When Zn2Ga8Al in C2/m is calculated with r2SCAN, the heat of formation is 0.10 eV per atom.

We ran r2SCAN on Li5CuF8 in R-3m and found that its heat of formation is -2.76 eV per atom.

We ran r2SCAN on CePd2P2 in I4/mmm and found that its heat of formation is -1.06 eV per atom.

When NaCu3TiSe4 in P-43m is calculated with r2SCAN, the heat of formation is -0.80 eV per atom.

When Cs4PuBr6 in Cmce is calculated with r²SCAN+U, the heat of formation is -2.01 eV per atom.

We ran r²SCAN+U on BaTm2CoO5 in Pnma and found that its heat of formation is -3.23 eV per atom.

We ran r²SCAN+rVV10 on Ba2Ag2SbAs in P-6m2 and found that its heat of formation is -0.92 eV per atom.

When Sr3Pd16O32 in P-1 is calculated with r2SCAN, the heat of formation is -0.82 eV per atom.

When Li8ReO6 in R-3 is calculated with r2SCAN, the heat of formation is -1.95 eV per atom.

When CuZn2Ga in Cmcm is calculated with r2SCAN, the heat of formation is -0.02 eV per atom.

We ran r2SCAN on Y3Ni3Ga8 in Cm and found that its heat of formation is -0.60 eV per atom.

When Ca3Ag2Al9 in Immm is calculated with r2SCAN, the heat of formation is -0.28 eV per atom.